Computed values

monoclinic CdZn₅O₆ in Cm, uniaxial strain ε = +2% along [100] / DFT-PBE / distance from oxygen to the furthest atom in its first coordination sphere 2.215 Å / mean lateral strain ε_lat -0.720 %